Simulation summary

At the PBEsol level, a sheet of MoTe2 shows a WF of 4.5 eV.
According to PW91, Nb2C (P-3m1, trigonal) has a N(E) within ~0.2 eV of E_F of 0.465 states/eV per atom and a mean Fermi speed of 2.957 10⁵ m/s.
At the GLLB-SC level, MgZnO2 (P3m1, trigonal) (remark: doubtful) shows a direction-averaged hole mass m_h (harmonic mean) of 1.025 mₑ.
At the PBEsol level, Ti2WMoSi4 (Pmm2, orthorhombic) shows a cell parameter a of 3.050 Å, a unit-cell edge length b of 8.006 Å, a lattice parameter c of 4.691 Å, a ρ of 7.073 g cm⁻³, a mean nearest-neighbor separation of 2.598 Å and a minimum first-shell coordination distance d_min of W of 2.595 Å.
According to PBE, CoFe (P-6m2, hexagonal) (ε_biax = -1.5% in the (0001) plane) has a cell parameter a of 2.462 Å, a lattice parameter c of 4.248 Å, a ρ of 8.550 g cm⁻³, a mean nearest-neighbor separation of 2.462 Å, a minimum first-shell coordination distance d_min of Fe of 2.462 Å and a largest Fe–ligand distance in the first coordination shell of 2.556 Å. Measurements on unstrained CoFe (wairauite, Pm-3m) find a density of 8.2 g/cm³.
At the PET-OMat-S (machine-learned potential) level, PdNi3GeSi (Pmma) (remark: without LO-TO splitting) shows a highest phonon wavenumber at q = 0 (without LO–TO splitting) of 398 1/cm.
According to PET-OMat-S (machine-learned potential), PbCu2 (I4/mmm) has a VRH shear modulus G of 13.02 GPa, a VRH-averaged elastic modulus E of 36.90 GPa, a C11 of 97.63 GPa, a C12 of 74.29 GPa, a C13 of 56.56 GPa and a C33 of 97.03 GPa.
At the MACE-MPA-0 (machine-learned potential) level, ZnSiBi2 (P4/mmm, tetragonal) shows a ΔH_f of 0.4 eV atom⁻¹.